1. CuAl2 (space group I4/mcm), 0.2 at.% excess Cu: PBEsol + dilute-defect thermodynamics (remark: the same calculation in r2SCAN missed its lab check on diffusion in compounds; a lower path may exist) effective activation energy at 300 °C of diffusion by the Cu antisite-vacancy pair, formation plus migration (in the basal plane) 1.73 eV, effective activation energy at 300 °C of diffusion by the divacancy, formation plus migration (in the basal plane) 3.11 eV